[MACE-MPA-0 (machine-learned potential)] BiSbSe3 (space group P-1): shear modulus (Hill average) = 8.90 GPa, Young's modulus (Hill average) = 22.73 GPa, highest zone-centre vibration of the computed cell = 202.3 cm⁻¹, energy relative to the P21/m order = -5.922 meV/atom, Poisson's ratio (Hill average) = 0.277, longitudinal speed of sound in a polycrystal = 2.213 km/s
[PET-MAD-S 1.6 (machine-learned potential)] ScAgTeSe (space group P2/m): shear modulus (Hill average) = 20.22 GPa, Young's modulus (Hill average) = 54.06 GPa, Poisson's ratio (Hill average) = 0.337, longitudinal speed of sound in a polycrystal = 3.670 km/s, transverse speed of sound in a polycrystal = 1.821 km/s, elastic Debye temperature = 209.6 K
[PET-OMat-S (machine-learned potential)] PdRh₆Co (space group P4/mmm): shear modulus (Hill average) = 111.3 GPa, Young's modulus (Hill average) = 284.7 GPa, highest zone-centre vibration of the computed cell = 223.0 cm⁻¹, Poisson's ratio (Hill average) = 0.279, longitudinal speed of sound in a polycrystal = 5.563 km/s, transverse speed of sound in a polycrystal = 3.083 km/s
[EAM (force field)] Ni₂Co (space group P-3m1): shear modulus (Hill average) = 77.98 GPa, Young's modulus (Hill average) = 204.3 GPa, elastic constant C11 = 311.0 GPa, elastic constant C12 = 126.7 GPa, elastic constant C13 = 101.9 GPa, elastic constant C33 = 332.6 GPa
[PET-MAD-S 1.6 (machine-learned potential)] Pd₂Ge (space group P4/nmm): shear modulus (Hill average) = 31.74 GPa, Young's modulus (Hill average) = 89.10 GPa, energy relative to the P-62m structure = 46.21 meV/atom, Poisson's ratio (Hill average) = 0.404, longitudinal speed of sound in a polycrystal = 4.382 km/s, transverse speed of sound in a polycrystal = 1.762 km/s
[r²SCAN+D3(BJ)] C₁₈H₁₄N₂O₂Se₂ (space group P2₁/c): shear modulus (Hill average) = 5.85 GPa, Young's modulus (Hill average) = 15.50 GPa, Poisson's ratio (Hill average) = 0.325
[PET-OMat-S (machine-learned potential)] Ru₃MnTi₂ (space group P4/mmm): shear modulus (Hill average) = 91.10 GPa, Young's modulus (Hill average) = 236.0 GPa, elastic constant C11 = 319.2 GPa, elastic constant C12 = 135.7 GPa, elastic constant C13 = 124.5 GPa, elastic constant C33 = 319.8 GPa
[SevenNet-0+D3(BJ) (machine-learned potential)] ScSeF (space group C2/m): shear modulus (Hill average) = 20.30 GPa, Young's modulus (Hill average) = 55.29 GPa, Poisson's ratio (Hill average) = 0.361
[PET-OMat-S (machine-learned potential)] NiCuSrP₂ (space group F222), F222 order: shear modulus (Hill average) = 58.81 GPa, Young's modulus (Hill average) = 144.8 GPa, highest zone-centre vibration of the computed cell = 307.0 cm⁻¹, energy relative to the I-4m2 order = -5.413 meV/atom, Poisson's ratio (Hill average) = 0.231, longitudinal speed of sound in a polycrystal = 5.464 km/s
[PET-OMat-S+D3(BJ) (machine-learned potential)] Hg4As3P5 (space group P1): shear modulus (Hill average) = 22.08 GPa, Young's modulus (Hill average) = 58.21 GPa, Poisson's ratio (Hill average) = 0.318, longitudinal speed of sound in a polycrystal = 3.531 km/s, transverse speed of sound in a polycrystal = 1.823 km/s, elastic Debye temperature = 208.9 K
[PET-OMat-S (machine-learned potential)] Fe4CoMn3B4 (space group Amm2): shear modulus (Hill average) = 122.4 GPa, Young's modulus (Hill average) = 284.9 GPa, Poisson's ratio (Hill average) = 0.164, longitudinal speed of sound in a polycrystal = 6.325 km/s, transverse speed of sound in a polycrystal = 4.011 km/s, elastic Debye temperature = 633.3 K
[PET-OMat-S (machine-learned potential)] ordered Mg₀.₂Zn₀.₈S₀.₈Te₀.₂ (space group Imm2): shear modulus (Hill average) = 25.09 GPa, Young's modulus (Hill average) = 65.95 GPa, Poisson's ratio (Hill average) = 0.314, longitudinal speed of sound in a polycrystal = 4.816 km/s, transverse speed of sound in a polycrystal = 2.508 km/s, elastic Debye temperature = 295.7 K
[SevenNet-0+D3(BJ) (machine-learned potential)] CS₂ (space group P4₂/mnm), at 4 GPa (remark: doubtful: it relaxed to a cell whose proportions differ from the given one's by over 8%): shear modulus (Hill average) = 5.67 GPa, Young's modulus (Hill average) = 16.02 GPa, elastic constant C11 = 39.03 GPa, elastic constant C12 = 29.63 GPa, elastic constant C13 = 27.30 GPa, elastic constant C33 = 32.53 GPa
[SevenNet-0 (machine-learned potential)] BaAg2SnSe3Te (space group P1): shear modulus (Hill average) = 8.12 GPa, Young's modulus (Hill average) = 21.73 GPa, Poisson's ratio (Hill average) = 0.338, longitudinal speed of sound in a polycrystal = 2.426 km/s, transverse speed of sound in a polycrystal = 1.200 km/s, elastic Debye temperature = 127.9 K
[rev-vdW-DF2] GeSe₂ (space group P4₁2₁2): shear modulus (Hill average) = 13.66 GPa, Young's modulus (Hill average) = 34.04 GPa, elastic constant C11 = 55.59 GPa, elastic constant C12 = -1.09 GPa, elastic constant C13 = 17.35 GPa [observed: GeSe2 (amorphous): shear modulus = 10 GPa, Young's modulus = 27.5 GPa]
[PET-OMat-S (machine-learned potential)] In₂Sc₂Ga₃N₇ (space group I4/mmm): shear modulus (Hill average) = 108.9 GPa, Young's modulus (Hill average) = 270.5 GPa, elastic constant C11 = 334.1 GPa, elastic constant C12 = 47.35 GPa, elastic constant C13 = 132.9 GPa, elastic constant C33 = 284.3 GPa